Within PBE+D3(BJ), substitutional niobium on the tungsten site (NbW) (site 1 of 2) in orthorhombic ReMoW2S8 (Pmm2) (1-in-4 replacement) is found to have a density of states within about 0.4 eV of the Fermi energy of 0.134 states/eV per atom. Within DFT-LDA, trigonal vanadium diselenide (P-3m1) is found to have a density of states within about 0.4 eV of the Fermi energy of 0.669 states/eV per atom, a near-EF spin polarization of 0.71 % and a highest spin magnetic moment among all atomic sites of 0.226 μB. orthorhombic SiSn (Ama2) was studied in DFT (PBE), where its density of states within about 0.4 eV of the Fermi energy equals 0.396 states/eV per atom. In substituting for Al in CuGaAl4O8 (F-43m) (1 in 8) was studied in DFT-LDA, where its density of states within about 0.4 eV of the Fermi energy equals 0.054 states/eV per atom. Neutral antisite aluminum on the carbon sublattice (AlC) in AlNb2C MAX phase (32 atoms per supercell) was studied in DFT (PBEsol), where its density of states within about 0.4 eV of the Fermi energy equals 0.374 states/eV per atom. Within DFT (PBEsol), substitutional oxygen on the nitrogen site (ON) (next to 1 Hf, 1 Ti and 4 Zr) in monoclinic Ti2Zr2HfN5 (Cm) (1-in-15 replacement) is found to have a density of states within about 0.4 eV of the Fermi energy of 0.375 states/eV per atom. A neutral manganese-site vacancy (VMn) in tetragonal FeMnLa2Si2 (P-4m2) (24 atoms per supercell) was studied in DFT-LDA, where its density of states within about 0.4 eV of the Fermi energy equals 1.036 states/eV per atom, its near-EF spin polarization equals -22.27 %, its net spin magnetisation per cell equals 5.375 μB and its highest spin magnetic moment among all atomic sites equals 2.035 μB. Substitutional tin on the silicon site (SnSi) in cubic Si4GeC3 (P-43m) (1-in-16 replacement) was studied in DFT-LDA (remark: doubtful), where its density of states within about 0.4 eV of the Fermi energy equals 0.101 states/eV per atom. Within rVV10, substitutional bismuth on the tin site (BiSn) in trigonal PtSnSe4 (P-3m1) (1-in-4 replacement) is found to have a density of states within about 0.4 eV of the Fermi energy of 0.269 states/eV per atom. Within DFT-LDA, substitutional hafnium on the titanium site (HfTi) in C49-titanium disilicide (25% Hf doping) is found to have a density of states within about 0.4 eV of the Fermi energy of 0.295 states/eV per atom. Within DFT-LDA, substitutional germanium on the aluminum site (GeAl) (site 2 of 2) in trigonal Al3GaAs4 (P-3m1) (1-in-12 replacement) is found to have a density of states within about 0.4 eV of the Fermi energy of 0.323 states/eV per atom. monoclinic Sn2MoNbS5Se3 (Cm) was studied in rev-vdW-DF2 (remark: doubtful: the average over energy may be far from the value at the Fermi level itself, and can even change the other way), where its density of states within about 0.4 eV of the Fermi energy equals 0.424 states/eV per atom.